DFT results

## MgO (space group Fm-3m), Li on Mg's site next to Na on Mg's site, charge -1, spin 1/2, about Cs symmetry, nucleus: Mg with 6 O at 2.03 to 2.14 Å, 2.03 Å from the atom with the most spin
DD-PBE0 on HSE06 geometries results
remark: HSE06, which gave the structure, may spread the hole too far; the isotropic part lacks core polarization
A_iso(²⁵Mg): 3.98 MHz
axial component b of the ²⁵Mg hyperfine tensor (A∥ = A_iso + 2b): -0.54 MHz

## m-ZrO2, magnesium–nitrogen defect pair (MgZr–NO), charge 0, spin 1/2, on the O site with 3 Zr at a mean 2.09 Å, about C1 symmetry, nucleus: Mg with 6 O at 2.01 to 2.30 Å and 1 N at 2.39 Å, part of the defect, 2.39 Å from the atom with the most spin
r2SCAN on HSE06 geometries results
remark: the isotropic part lacks core polarization
A_iso(²⁵Mg): 2.42 MHz
axial component b of the ²⁵Mg hyperfine tensor (A∥ = A_iso + 2b): -0.25 MHz